Relaxed structures from a DFT study of these cases:
- an O vacancy with added 2 H near the interface of amorphous Al2O3 on amorphous SiO2
- an O vacancy near the interface of amorphous Al2O3 on amorphous SiO2

They can include metastable forms and reference structures, such as a clean host or a free molecule. Learned potentials proposed many of the starting structures, and made any amorphous part.

A periodic cell (Al52H2O147Si35, charge +2), relaxed in r2SCAN:
236
Lattice="11 0 0 0 11 0 0 0 24.3453" pbc="T T T"
Al 5.441 1.014 0.084
Al 2.567 2.89 0.065
O 2.96 6.346 0.138
O 1.091 1.97 0.328
Si 7.192 7.439 0.266
O 4.238 8.754 0.334
Si 8.969 5.162 0.44
O 4.117 2.116 0.489
O 2.356 10.317 0.515
Al 6.095 4.869 0.579
Al 0.848 0.235 0.702
Al 10.59 2.842 0.837
Al 9.979 7.734 1.143
O 9.561 1.536 1.203
O 7.724 4.364 1.179
O 8.202 8.312 1.24
O 6.14 6.624 1.269
Al 3.808 10.131 1.479
O 1.934 7.98 1.606
O 5.231 0.145 1.674
O 2.679 3.712 1.689
O 9.638 6.048 1.675
Al 2.504 6.333 1.89
O 5.49 4.079 2.003
Al 4.209 2.952 2.14
O 10.993 3.626 2.385
Al 8.563 1.268 2.548
O 10.633 8.484 2.513
O 0.68 10.864 2.466
Al 7.73 9.083 2.829
Al 1.349 9.187 2.763
O 7.58 10.806 2.763
Al 7.16 4.047 3.002
Al 5.564 6.685 3.02
O 7.12 2.225 3.087
Al 1.603 3.705 3.131
Al 10.345 5.151 3.064
O 1.364 5.59 3.06
O 3.797 6.508 3.147
O 3.164 9.855 3.086
Al 5.951 0.818 3.212
O 4.427 1.931 3.564
O 6.375 8.165 3.579
O 8.784 4.396 3.701
Al 0.344 0.838 3.882
O 9.658 1.403 3.954
O 1.592 2.055 3.952
O 6.279 5.374 3.978
O 8.743 8.542 4.134
O 2.914 4.033 4.306
Al 10.395 7.946 4.292
O 1.12 8.512 4.372
O 10.277 6.21 4.473
O 5.57 10.733 4.598
Al 2.951 5.76 4.656
Al 3.861 10.231 4.65
Al 3.165 2.328 4.933
Al 7.43 8.114 5.32
Al 9.416 2.365 5.421
Al 9.096 5.151 5.401
O 0.311 10.834 5.394
O 3.041 0.533 5.539
O 10.706 3.539 5.603
O 3.442 8.798 5.634
O 7.875 6.413 5.718
O 4.285 5.655 5.798
Al 6.116 5.801 5.774
Al 1.688 8.334 5.98
O 8.282 3.58 6.05
O 1.889 6.569 6.083
O 7.934 9.797 6.101
Al 6.526 10.909 6.138
O 10.355 8.4 6.229
O 5.931 7.58 6.277
Al 9.712 10.253 6.347
Al 1.648 0.15 6.515
O 6.559 1.535 6.547
O 9.525 1.089 6.641
O 3.347 2.974 6.654
Al 4.588 8.469 6.905
O 5.978 4.433 6.981
Al 7.035 3.05 7.107
O 9.859 5.52 7.122
Al 4.227 4.498 7.209
O 5.49 9.971 7.154
Al 10.701 3.992 7.284
O 1.684 9.561 7.374
Al 9.968 7.219 7.524
O 1.26 1.377 7.702
O 1.342 4.25 7.799
Al 1.826 5.93 7.76
Al 10.523 1.111 8.223
Al 2.395 2.812 8.236
O 10.033 10.334 8.161
O 3.5 5.866 8.303
H 7.408 5.727 8.412
O 0.535 7.024 8.431
O 9.993 2.834 8.478
O 8.713 7.928 8.647
O 3.976 8.788 8.586
O 7.247 3.095 8.931
O 4.117 3.554 8.928
Al 5.63 9.796 8.884
Al 2.39 9.419 9.002
Al 8.779 9.632 9.17
O 7.271 10.554 9.16
Al 7.326 6.946 9.356
O 5.014 0.273 9.671
Al 5.715 3.636 9.718
Al 8.836 3.018 9.779
O 6.175 8.257 9.848
O 1.851 2.708 9.957
O 2.452 10.838 10.036
Al 3.749 5.347 10.105
O 10.886 0.856 10.156
O 5.58 5.269 10.23
O 1.778 5.477 10.219
Al 0.691 6.859 10.186
O 1.827 8.274 10.332
Al 6.644 0.776 10.395
O 8.419 1.44 10.65
Al 1.577 1.222 10.845
O 9.215 9.903 10.831
O 9.722 4.053 10.885
Si 9.65 0.389 11.142
O 5.928 2.463 11.084
O 7.857 6.609 11.093
O 10.352 7.29 11.132
Al 4.036 10.88 11.072
O 3.944 6.86 11.172
Al 1.532 3.955 11.28
H 7.331 5.852 11.441
Al 5.37 7.946 11.398
Si 2.822 7.963 11.599
O 3.319 4.119 11.69
O 3.935 9.177 11.671
O 5.923 10.933 11.864
O 3.092 0.92 12.115
Si 9.153 7.087 12.143
O 0.906 2.314 12.213
O 7.597 4.078 12.218
Si 9.213 4.279 12.419
Si 6.414 3.062 12.574
O 0.876 4.959 12.591
O 10.031 0.642 12.676
O 1.956 7.443 12.816
O 6.133 7.96 12.903
O 9.311 5.76 13.026
O 8.691 8.28 13.098
Si 10.748 1.961 13.334
O 5.311 3.942 13.334
Si 3.696 4.049 13.287
Si 6.207 0.311 13.441
O 6.923 1.775 13.411
O 9.717 3.18 13.449
Si 1.595 5.994 13.58
Si 3.3 1.103 13.748
Si 7.271 8.549 13.877
O 3.159 2.689 14.014
O 3.035 5.333 14.026
O 4.755 0.501 14.119
O 7.107 10.166 14.091
O 2.224 0.192 14.507
O 0.612 6.44 14.742
O 0.152 1.628 14.835
O 7.245 7.846 15.306
Si 1.111 0.596 15.632
Si 10.967 6.534 16.215
O 0.323 10.323 16.168
O 9.78 5.449 16.416
O 10.329 8.001 16.47
O 1.855 1.339 16.818
Si 6.942 7.894 16.903
O 1.175 6.279 17.235
O 5.441 7.348 17.153
Si 10.724 9.331 17.303
O 7.138 9.459 17.374
O 8.199 1.21 17.625
O 1.779 3.758 17.635
O 7.82 6.746 17.619
Si 8.856 5.519 17.761
O 8.198 4.028 17.946
O 3.248 8.354 17.883
Si 1.915 2.244 18.139
O 9.505 10.015 18.084
Si 8.023 10.628 18.136
Si 1.931 5.255 18.213
O 3.483 5.722 18.197
Si 4.275 7.146 18.231
O 0.755 8.946 18.465
Si 8.036 2.545 18.608
O 3.347 2.015 18.859
O 9.819 6.026 18.961
Si 2.261 9.002 18.982
O 0.787 1.747 19.215
O 6.548 2.307 19.236
O 2.654 10.529 19.223
O 7.361 10.816 19.615
O 1.207 5.241 19.669
O 4.807 7.284 19.776
Si 3.374 0.784 19.917
O 9.092 2.472 19.859
O 4.877 0.391 20.223
Si 6.365 0.984 20.175
Si 10.761 5.732 20.242
O 2.434 8.124 20.33
Si 0.841 1.377 20.813
Si 3.769 7.515 21.008
O 9.852 4.714 21.096
O 2.428 1.207 21.19
Si 9.644 3.15 21.239
O 0.025 0.066 21.27
O 0.071 6.889 21.281
O 0.112 2.567 21.621
O 6.625 1.421 21.685
O 3.467 6.186 21.859
O 4.398 8.601 22.032
O 9.909 8.952 22.119
O 8.609 2.882 22.449
Si 0.044 7.866 22.544
Si 10.115 10.497 22.502
O 8.701 0.255 22.65
Si 7.764 1.552 22.805
O 1.537 8.382 22.879
O 2.632 4.053 23.183
Si 3.539 5.37 23.247
Si 5.122 9.171 23.32
O 5.17 10.743 23.322
O 6.538 8.403 23.543
O 5.084 4.991 23.581
O 8.018 6.216 23.921
O 10.528 7.256 23.96
O 10.792 10.488 23.958
O 6.981 1.733 24.209
O 10.066 4.192 24.215
Al 2.454 8.377 24.308

A periodic cell (Al52H2O147Si35, charge +2), relaxed in r2SCAN:
236
Lattice="11 0 0 0 11 0 0 0 24.3453" pbc="T T T"
Al 2.395 8.402 0
Al 5.366 1.021 0.103
Al 2.502 2.914 0.113
O 2.891 6.339 0.17
Si 7.146 7.423 0.221
O 4.195 8.715 0.33
O 1.046 1.969 0.377
Si 8.942 5.18 0.438
O 4.061 2.15 0.503
Al 6.037 4.805 0.558
O 2.365 10.3 0.58
Al 0.866 0.23 0.733
Al 10.535 2.842 0.863
O 6.084 6.546 1.148
O 9.472 1.566 1.216
O 7.691 4.372 1.17
Al 9.886 7.768 1.18
O 8.124 8.32 1.214
Al 3.842 10.044 1.551
O 5.167 0.2 1.717
O 9.578 6.062 1.698
O 1.858 7.99 1.651
O 2.635 3.72 1.755
Al 2.397 6.32 1.896
O 5.457 4.086 2.044
Al 4.174 2.951 2.156
O 10.933 3.608 2.424
O 0.631 10.888 2.498
Al 8.514 1.298 2.581
O 10.535 8.543 2.561
Al 7.462 9.108 2.774
Al 1.287 9.212 2.808
O 7.525 10.853 2.799
Al 5.444 6.794 2.859
Al 7.133 4.121 2.989
O 5.87 8.461 2.953
O 7.09 2.284 3.133
Al 10.317 5.175 3.072
O 1.257 5.586 3.062
O 3.705 6.469 3.132
O 3.082 9.886 3.133
Al 5.935 0.861 3.243
Al 1.54 3.712 3.19
O 4.392 1.972 3.614
O 8.746 4.405 3.755
Al 0.31 0.876 3.904
O 6.328 5.606 3.893
O 9.613 1.417 3.994
O 1.584 2.057 3.987
O 8.441 8.427 4.071
Al 10.237 8.023 4.277
O 2.816 4.069 4.411
O 10.197 6.287 4.45
O 1.003 8.591 4.455
Al 3.846 10.312 4.64
Al 2.959 5.787 4.676
O 5.544 10.8 4.655
Al 3.155 2.355 4.978
Al 9.385 2.474 5.393
Al 9.107 5.203 5.423
O 10.736 3.598 5.48
O 0.25 10.922 5.457
O 3.001 0.559 5.601
O 3.528 8.854 5.609
Al 6.141 5.943 5.683
Al 7.762 8.197 5.687
O 4.31 5.762 5.796
Al 1.852 8.394 5.932
O 7.921 6.418 5.954
O 6.02 7.748 6.042
O 8.311 3.67 6.14
O 1.917 6.643 6.111
O 7.973 9.986 6.142
O 9.993 8.461 6.166
Al 6.476 10.974 6.189
Al 9.694 10.469 6.391
O 6.495 1.616 6.532
Al 1.595 0.205 6.581
O 9.502 1.284 6.709
O 3.466 2.993 6.699
Al 4.694 8.523 6.86
O 6.024 4.589 6.951
O 10.069 5.577 7.032
Al 6.971 3.124 7.085
Al 10.898 4.046 7.139
Al 4.283 4.582 7.216
O 5.625 9.949 7.285
O 1.674 9.564 7.357
Al 10.123 7.251 7.474
O 1.213 1.501 7.712
O 1.496 4.312 7.733
Al 1.905 6.013 7.804
O 10.027 10.492 8.184
Al 10.443 1.357 8.296
Al 2.472 2.856 8.251
O 3.573 5.907 8.33
O 10.029 3.167 8.448
O 0.607 7.085 8.488
O 3.984 8.715 8.52
O 8.887 7.913 8.592
O 7.224 3.188 8.892
O 4.18 3.639 8.997
Al 2.437 9.396 9.003
Al 5.693 9.506 9.009
Al 8.705 4.223 9.13
Al 8.863 9.597 9.12
Al 7.742 6.697 9.305
O 7.312 10.274 9.405
O 6.273 7.8 9.546
O 5.047 0.03 9.741
Al 5.756 3.595 9.84
O 1.896 2.743 9.958
O 2.42 10.857 9.988
Al 3.748 5.358 10.116
O 10.805 1.054 10.173
O 1.794 5.464 10.22
Al 0.77 6.908 10.286
O 5.622 5.242 10.423
O 1.927 8.263 10.353
Al 6.628 0.582 10.539
H 10.126 3.171 10.712
Al 1.622 1.238 10.83
O 9.598 9.8 10.785
O 8.289 1.097 10.94
O 9.621 3.993 10.851
O 5.917 2.375 11.134
O 7.848 6.71 11.101
O 4.044 6.893 11.104
Si 9.689 0.422 11.214
Al 5.907 6.945 11.189
O 10.373 7.394 11.222
H 10.114 9.028 11.155
Al 4.028 10.797 11.161
Al 1.633 3.957 11.316
O 3.373 4.138 11.735
Si 2.968 7.977 11.66
O 3.682 9.324 11.984
O 5.792 10.896 11.978
O 3.087 0.982 12.087
Si 9.062 7.044 12.139
O 0.913 2.343 12.184
O 7.525 3.995 12.316
Si 9.089 4.215 12.475
O 0.881 4.904 12.597
O 10.251 0.519 12.71
Si 6.385 2.926 12.651
O 1.979 7.307 12.726
O 6.078 7.745 12.748
O 9.342 5.697 12.976
O 8.622 8.23 13.125
Si 10.819 1.929 13.35
O 9.69 3.063 13.362
O 5.287 3.812 13.425
Si 3.689 4.006 13.354
Si 6.093 0.218 13.541
O 6.877 1.657 13.521
Si 1.603 5.95 13.582
Si 3.229 1.083 13.74
Si 7.11 8.385 13.806
O 3.059 2.667 14.032
O 3.028 5.289 14.082
O 6.923 9.99 14.117
O 4.655 0.5 14.216
O 2.109 0.178 14.448
O 0.606 6.415 14.728
O 0.155 1.705 14.884
O 7.084 7.684 15.246
Si 1.074 0.593 15.642
Si 10.958 6.507 16.203
O 0.233 10.349 16.162
O 9.773 5.417 16.407
O 10.325 7.979 16.438
O 1.869 1.29 16.824
Si 6.878 7.818 16.854
O 1.152 6.242 17.236
O 5.395 7.276 17.192
Si 10.678 9.312 17.284
O 7.101 9.397 17.285
O 8.164 1.159 17.603
O 7.794 6.7 17.57
O 1.712 3.714 17.666
Si 8.837 5.485 17.748
O 8.194 3.983 17.936
O 3.203 8.3 17.89
O 9.442 9.949 18.075
Si 7.961 10.566 18.087
Si 1.881 2.197 18.151
Si 1.878 5.216 18.236
O 3.435 5.666 18.236
Si 4.225 7.093 18.262
O 0.721 8.951 18.439
Si 8.011 2.495 18.591
O 3.305 1.992 18.889
O 9.777 6.023 18.957
Si 2.22 8.972 18.977
O 0.746 1.67 19.206
O 6.52 2.26 19.216
O 2.644 10.49 19.221
O 7.276 10.743 19.555
O 1.146 5.231 19.688
O 4.741 7.253 19.808
Si 3.334 0.75 19.936
O 9.054 2.418 19.854
Si 6.333 0.936 20.155
O 4.836 0.376 20.255
Si 10.698 5.721 20.258
O 2.359 8.095 20.33
Si 0.79 1.343 20.817
Si 3.697 7.51 21.03
O 9.77 4.688 21.072
O 2.372 1.154 21.202
Si 9.602 3.119 21.226
O 10.947 0.062 21.306
O 10.998 6.852 21.336
O 0.087 2.571 21.589
O 6.642 1.354 21.657
O 3.406 6.19 21.899
O 4.321 8.628 22.021
O 9.872 8.938 22.179
O 8.593 2.841 22.456
Si 0.01 7.849 22.588
Si 10.076 10.484 22.562
O 8.658 0.222 22.762
Si 7.724 1.529 22.824
O 1.508 8.376 22.893
O 2.502 4.069 23.223
Si 3.453 5.357 23.276
Si 5.067 9.157 23.316
O 5.129 10.73 23.36
O 6.483 8.376 23.489
O 4.979 4.894 23.591
O 8.035 6.232 23.887
O 10.531 7.277 24.034
O 10.8 10.486 23.997
O 6.887 1.773 24.189
O 10.046 4.203 24.238

A periodic cell (Al52H2O147Si35, charge +2), relaxed in r2SCAN:
236
Lattice="11 0 0 0 11 0 0 0 24.3453" pbc="T T T"
Al 2.517 2.918 0.046
Al 5.444 1.077 0.077
O 2.942 6.388 0.171
O 1.02 2.013 0.263
Si 7.138 7.507 0.26
O 4.187 8.861 0.29
O 4.095 2.163 0.447
Si 8.902 5.233 0.439
O 2.282 10.399 0.498
Al 6.02 4.94 0.582
Al 0.739 0.29 0.675
Al 10.525 2.888 0.794
Al 9.941 7.79 1.117
O 9.551 1.536 1.183
O 7.651 4.429 1.16
O 8.165 8.381 1.218
O 6.082 6.691 1.267
Al 3.753 10.232 1.446
O 1.918 8.066 1.591
O 5.192 0.22 1.671
O 2.627 3.692 1.684
O 9.555 6.122 1.674
Al 2.45 6.418 1.898
O 5.424 4.133 2.001
Al 4.169 2.97 2.112
O 10.918 3.646 2.357
O 0.619 10.924 2.448
Al 8.515 1.311 2.516
O 10.598 8.555 2.478
Al 1.322 9.27 2.732
Al 7.717 9.134 2.819
O 7.532 10.854 2.769
O 1.253 5.633 2.948
Al 7.105 4.101 2.984
Al 10.316 5.207 3.018
Al 5.511 6.752 3.026
O 7.076 2.276 3.067
Al 1.534 3.757 3.098
O 3.119 9.957 3.057
Al 5.912 0.861 3.231
O 3.734 6.57 3.191
O 4.382 1.986 3.566
O 6.364 8.217 3.553
O 8.733 4.465 3.659
Al 0.296 0.9 3.86
O 9.6 1.438 3.933
O 1.552 2.1 3.909
O 6.225 5.427 3.974
O 8.729 8.6 4.138
Al 10.391 8.005 4.235
O 2.797 4.118 4.313
O 1.127 8.535 4.314
O 10.237 6.273 4.436
Al 3.786 10.315 4.635
O 5.51 10.777 4.628
Al 2.94 5.816 4.723
Al 3.095 2.385 4.904
Al 9.044 5.212 5.344
Al 7.394 8.156 5.297
Al 9.371 2.44 5.369
O 0.249 10.903 5.387
O 2.951 0.592 5.535
O 10.695 3.581 5.483
O 3.374 8.888 5.611
O 7.838 6.462 5.732
Al 6.078 5.839 5.77
O 4.253 5.648 5.856
O 8.23 3.642 5.988
Al 1.606 8.427 5.969
O 7.915 9.844 6.107
O 1.89 6.662 6.166
O 5.85 7.623 6.157
O 10.476 8.468 6.174
Al 6.457 10.914 6.188
Al 9.669 10.385 6.326
Al 1.572 0.218 6.542
O 9.461 1.213 6.641
O 6.502 1.554 6.551
O 3.318 2.989 6.603
Al 4.532 8.509 6.846
O 6 4.5 7.017
O 9.906 5.554 7.025
Al 7.022 3.066 7.077
Al 10.798 4.048 7.143
Al 4.235 4.451 7.232
O 5.505 9.926 7.243
Al 10.178 7.223 7.378
O 1.631 9.633 7.397
O 1.153 1.476 7.684
O 1.396 4.302 7.747
Al 1.889 5.976 7.854
O 9.952 10.449 8.137
Al 2.381 2.814 8.211
Al 10.393 1.304 8.263
O 9.942 3.094 8.393
O 3.538 5.757 8.408
O 0.558 7.036 8.502
O 8.92 7.908 8.46
O 3.877 8.675 8.517
O 4.123 3.356 8.847
H 8.465 7.068 8.824
O 7.26 3.097 8.882
Al 2.35 9.379 9.018
Al 5.593 9.515 8.971
Al 8.8 9.568 9.086
O 7.244 10.233 9.332
Al 8.765 4.039 9.391
O 5.025 0.04 9.737
Al 5.668 3.381 9.665
O 6.017 7.931 9.834
O 1.819 2.73 9.926
Al 6.89 6.21 9.854
O 10.823 0.949 10.127
O 5.548 5.068 10.141
O 2.404 10.801 10.05
Al 3.696 5.303 10.201
O 1.713 5.496 10.256
Al 0.581 6.858 10.304
O 1.823 8.211 10.391
Al 6.627 0.54 10.509
O 8.284 1.082 10.839
Al 1.582 1.233 10.813
O 9.85 4.218 10.814
O 9.512 9.776 10.76
O 5.863 2.294 11.054
H 9.95 8.96 11.15
Al 4.016 10.772 11.132
Si 9.675 0.408 11.167
O 10.123 7.355 11.191
Al 1.44 3.951 11.272
O 4.033 6.744 11.3
O 7.409 6.819 11.461
O 3.278 4.094 11.64
Al 5.598 7.786 11.597
Si 2.888 7.874 11.625
O 3.948 9.091 11.684
O 7.626 3.911 11.972
O 5.872 10.831 11.997
O 3.104 0.903 12.101
O 0.928 2.321 12.188
Si 8.849 7.049 12.227
Si 9.185 4.255 12.308
Si 6.422 2.988 12.477
O 0.857 4.946 12.631
O 10.198 0.536 12.676
O 1.946 7.389 12.814
O 9.201 5.697 13.018
Si 3.722 4.027 13.232
O 5.338 3.956 13.179
O 5.957 8.16 13.223
O 8.607 8.298 13.218
Si 10.774 1.953 13.305
O 9.675 3.108 13.299
O 6.854 1.776 13.446
Si 6.169 0.301 13.543
Si 1.613 5.96 13.612
Si 3.284 1.084 13.736
O 3.196 2.68 13.977
O 3.073 5.301 13.994
Si 7.23 8.632 14.075
O 4.703 0.472 14.203
O 7.14 10.259 14.273
O 2.137 0.195 14.425
O 0.161 1.734 14.832
O 0.685 6.395 14.823
O 7.318 7.903 15.488
Si 1.081 0.631 15.591
O 0.194 10.429 16.137
Si 0.013 6.527 16.282
O 9.776 5.498 16.461
O 10.44 8.021 16.516
O 1.945 1.301 16.745
Si 6.942 7.873 17.063
O 5.47 7.22 17.227
O 1.166 6.208 17.347
Si 10.725 9.4 17.304
O 7.051 9.433 17.579
O 8.199 1.183 17.676
O 1.66 3.658 17.695
Si 8.883 5.509 17.826
O 7.867 6.762 17.78
O 3.175 8.117 17.799
O 8.226 4.012 17.943
Si 1.891 2.13 18.119
O 9.465 9.963 18.118
O 3.491 5.542 18.233
Si 4.253 6.987 18.242
Si 8.001 10.617 18.235
Si 1.915 5.14 18.282
O 0.834 9.173 18.434
Si 8.059 2.543 18.624
O 3.294 1.994 18.914
Si 2.35 8.982 18.874
O 9.857 5.917 19.048
O 3.058 10.413 18.974
O 0.759 1.444 19.086
O 6.564 2.353 19.246
O 7.387 10.882 19.728
O 1.241 5.142 19.761
O 4.741 7.228 19.787
Si 3.426 0.687 19.871
O 9.117 2.474 19.878
Si 6.402 1.081 20.251
Si 10.795 5.635 20.331
O 2.414 8.201 20.293
O 4.913 0.522 20.378
Si 0.796 1.196 20.71
Si 3.72 7.566 21.007
O 2.34 0.83 21.088
O 9.882 4.641 21.224
O 10.762 0.103 21.274
Si 9.78 3.054 21.25
O 0.123 6.822 21.328
O 0.323 2.57 21.403
O 6.725 1.619 21.719
O 3.391 6.273 21.899
O 4.386 8.681 21.979
O 9.882 8.868 22.105
Si 0.058 7.84 22.549
Si 9.971 10.413 22.522
O 8.968 2.559 22.558
O 8.481 0 22.753
Si 7.822 1.467 22.877
O 1.529 8.432 22.852
O 2.585 4.107 23.189
Si 3.489 5.426 23.263
Si 5.091 9.251 23.28
O 5.183 10.823 23.291
O 6.486 8.456 23.53
O 5.041 5.042 23.563
O 7.976 6.295 23.911
O 10.713 10.461 23.949
O 10.568 7.258 23.985
O 9.992 4.262 24.216
O 7.015 1.749 24.255
Al 2.412 8.479 24.296

A periodic cell (Al52H2O147Si35, charge +2), relaxed in r2SCAN:
236
Lattice="11 0 0 0 11 0 0 0 24.3453" pbc="T T T"
Al 5.519 1.095 0.051
O 0.947 2.051 0.14
O 4.016 9.034 0.172
O 3.135 6.093 0.347
Si 7.09 7.537 0.268
O 4.148 2.156 0.402
Si 8.826 5.267 0.443
O 2.178 10.65 0.535
Al 5.942 4.969 0.613
Al 10.524 2.949 0.74
Al 0.465 0.423 0.759
Al 9.93 7.792 1.078
O 9.722 1.447 1.192
O 7.585 4.469 1.175
O 8.15 8.406 1.196
O 6.038 6.722 1.277
Al 3.699 10.368 1.425
O 1.897 8.161 1.452
O 5.216 0.231 1.645
O 2.56 3.501 1.66
O 9.501 6.142 1.669
Al 2.445 6.519 1.863
O 5.368 4.148 2.03
Al 4.149 2.944 2.083
O 10.873 3.659 2.331
Al 8.549 1.321 2.487
O 10.591 8.524 2.457
O 0.557 10.922 2.501
Al 1.292 9.278 2.711
O 7.562 10.872 2.739
O 1.232 5.65 2.838
Al 7.722 9.148 2.804
O 7.094 2.292 3.011
Al 1.517 3.784 3.044
Al 7.077 4.131 2.995
Al 10.286 5.224 2.996
Al 5.479 6.794 3.041
O 3.099 9.997 3.029
Al 5.93 0.88 3.201
O 3.697 6.668 3.217
O 4.372 1.976 3.548
O 6.36 8.251 3.547
O 8.712 4.476 3.673
Al 0.275 0.917 3.899
O 9.589 1.483 3.929
O 1.492 2.154 3.956
O 6.202 5.463 3.977
O 8.731 8.597 4.118
O 2.811 4.15 4.237
Al 10.381 7.977 4.222
O 1.119 8.508 4.277
O 10.258 6.245 4.448
Al 3.802 10.346 4.601
O 5.533 10.821 4.613
Al 2.97 5.83 4.709
Al 3.068 2.423 4.879
Al 7.389 8.164 5.277
Al 9.338 2.428 5.4
Al 9.064 5.193 5.377
O 0.256 10.873 5.375
O 2.966 0.619 5.507
O 10.609 3.612 5.608
O 3.376 8.906 5.569
O 7.841 6.468 5.721
Al 6.085 5.856 5.792
O 4.264 5.656 5.856
Al 1.61 8.4 5.92
O 8.196 3.634 6.016
O 1.894 6.641 6.112
O 7.888 9.841 6.079
O 5.849 7.658 6.151
O 10.433 8.441 6.159
Al 6.476 10.961 6.181
Al 9.665 10.303 6.311
Al 1.594 0.204 6.497
O 9.464 1.139 6.604
O 3.239 3.055 6.577
O 6.522 1.577 6.654
Al 4.529 8.55 6.817
O 5.985 4.511 7.041
O 9.819 5.573 7.13
Al 7.025 3.109 7.16
Al 4.224 4.453 7.23
O 5.436 10.015 7.203
Al 10.626 4.027 7.301
O 1.623 9.603 7.321
Al 10.081 7.258 7.44
O 1.173 1.433 7.668
O 1.265 4.29 7.794
Al 1.817 5.946 7.783
O 9.971 10.374 8.126
Al 10.432 1.163 8.196
Al 2.329 2.839 8.191
O 3.455 5.718 8.386
O 9.886 2.875 8.486
O 0.581 7.119 8.453
O 8.789 7.975 8.452
O 3.884 8.728 8.507
H 6.959 6.568 8.58
H 7.986 7.337 8.565
O 4.123 3.304 8.815
Al 2.268 9.314 8.936
Al 5.549 9.701 8.929
O 7.232 3.186 8.982
Al 8.748 9.619 9.144
O 7.212 10.481 9.146
Al 5.611 3.464 9.708
O 4.992 0.109 9.883
O 1.761 2.767 9.914
Al 8.798 3.071 9.882
O 2.252 10.834 9.875
O 10.802 0.894 10.125
Al 6.397 6.631 10.095
O 5.451 5.122 10.197
Al 3.586 5.366 10.217
O 5.944 8.406 10.155
O 1.66 5.508 10.255
Al 0.626 6.932 10.258
Al 6.667 0.643 10.447
O 1.849 8.286 10.402
O 8.376 1.409 10.628
Al 1.444 1.296 10.781
O 9.21 9.89 10.798
O 9.917 4.025 10.911
Al 3.657 10.825 10.908
Si 9.608 0.381 11.132
O 5.868 2.285 11.079
O 3.968 6.835 11.143
O 7.691 6.792 11.197
O 10.267 7.293 11.186
Al 1.355 3.989 11.274
O 3.247 4.1 11.627
Si 2.923 7.915 11.628
Al 5.686 8.911 11.814
O 3.868 9.287 11.784
O 7.7 3.846 11.915
O 2.961 0.942 12.001
O 6.399 10.622 11.968
Si 8.964 7.103 12.121
O 0.839 2.342 12.187
Si 9.235 4.296 12.388
Si 6.461 2.994 12.484
O 9.99 0.657 12.664
O 0.873 4.968 12.673
O 2.033 7.426 12.855
O 9.198 5.753 13.012
Si 3.743 4.027 13.196
O 5.373 3.952 13.163
O 8.659 8.286 13.204
Si 10.706 1.982 13.328
O 6.045 8.194 13.296
O 6.953 1.761 13.412
Si 6.363 0.258 13.53
O 9.677 3.2 13.469
Si 3.317 1.057 13.624
Si 1.666 5.988 13.617
O 4.782 0.396 13.852
O 3.279 2.637 13.921
O 3.113 5.281 13.993
Si 7.362 8.597 14.146
O 2.251 0.154 14.405
O 7.221 10.242 14.412
O 0.21 1.645 14.797
O 0.771 6.417 14.853
O 7.428 7.841 15.541
Si 1.153 0.564 15.551
O 0.271 10.348 16.085
Si 0.099 6.477 16.311
O 9.86 5.445 16.461
O 10.518 7.958 16.593
O 1.996 1.235 16.721
Si 7.042 7.799 17.118
O 5.574 7.138 17.287
Si 10.822 9.369 17.306
O 1.246 6.108 17.366
O 7.154 9.359 17.635
O 8.274 1.12 17.677
O 1.693 3.554 17.75
Si 8.98 5.431 17.833
O 7.972 6.691 17.829
O 3.249 7.99 17.792
O 8.317 3.937 17.924
Si 1.939 2.015 18.124
O 9.573 9.939 18.135
O 3.582 5.422 18.22
Si 2 5.043 18.302
Si 4.331 6.874 18.268
Si 8.096 10.563 18.265
O 0.969 9.203 18.406
Si 8.148 2.482 18.623
O 3.347 1.879 18.91
Si 2.463 8.902 18.856
O 3.275 10.281 18.963
O 0.826 1.268 19.071
O 9.96 5.788 19.062
O 6.652 2.314 19.244
O 1.361 5.085 19.796
O 4.768 7.111 19.828
O 7.482 10.851 19.755
Si 3.53 0.579 19.866
O 9.205 2.409 19.879
Si 6.498 1.06 20.27
Si 10.899 5.54 20.348
O 2.449 8.118 20.272
O 5.009 0.519 20.419
Si 0.878 1.051 20.701
Si 3.752 7.528 21.033
O 2.414 0.65 21.064
Si 9.911 2.95 21.246
O 10.824 0.011 21.337
O 0.456 2.465 21.34
O 10.015 4.536 21.259
O 0.173 6.758 21.323
O 6.851 1.632 21.722
O 4.415 8.745 21.884
O 3.418 6.317 22.024
O 9.861 8.78 22.103
Si 0.066 7.776 22.533
O 9.154 2.412 22.578
Si 9.993 10.311 22.55
O 1.505 8.473 22.782
O 8.511 10.912 22.781
Si 7.922 1.41 22.888
O 2.66 4.029 23.123
Si 5.037 9.315 23.227
O 5.236 10.88 23.229
Si 3.566 5.344 23.306
O 5.144 4.952 23.481
O 6.387 8.483 23.575
O 7.946 6.349 23.908
O 10.613 7.209 23.983
O 10.719 10.313 24.007
O 9.878 4.275 24.193
Al 2.2 8.95 24.234
O 7.136 1.697 24.28
Al 2.52 2.845 24.329
